Calculated properties

Task: estimate the rev-vdW-DF2 result for N2 adsorbed on the Ru(0001) surface with 1.9 preadsorbed EtCp ligands per nm² (simulation cell of 1.59 nm² in the surface plane).
Answer: net Bader charge of the adsorbate -0.36 e, ΔWF on adsorption 0.10 eV and highest harmonic wavenumber of the adsorbate 2040 cm⁻¹